With optPBE-vdW, we obtain for a (11-20) film of V2AlC (about 7 Å thick (on the ordered crystal's own axes), with Sn for the outermost Al) an E_vac − E_F of 4.1 eV. Calculations on a two-dimensional (2D) nanosheet of triclinic HgTlF6 (P-1) (1 layer thick) with DFT (LDA) yield an E_vac − E_F of 8.9 eV.